First-principles data

Compound, Symmetry, Case, Functional, Result
K2Mg2SbAs, P4mm, temperature: 300, "Boltzmann equation in PET-MAD, on a structure that the potential relaxed and DFT didn't", "mean LTC at 300 K (phonon Boltzmann equation, machine-learned force field) 3.03 W/m·K; largest principal value of the lattice thermal conductivity tensor at 300 K (machine learning interatomic potential, phonon BTE) 3.94 W/m·K; lowest principal lattice thermal conductivity (LTC) at 300 K from a phonon BTE calculation with a machine learning potential (MLP) 1.22 W/m·K; κ_ph anisotropy ratio (max/min, 300 K, MLFF + BTE) 3.24; mean lattice contribution to the thermal conductivity at 300 K with all elements monoisotopic (Boltzmann equation, machine-learnt potential) 3.07 W/m·K; average phonon broadening relative to mode frequency at 300 K from the BTE with a machine-learning force field 1.58 %"
LiTi2N3, Immm, -, "r²SCAN, at 300 K with vibrations", r2SCAN volume at 300 K including vibrational effects 9.45 Å³ per atom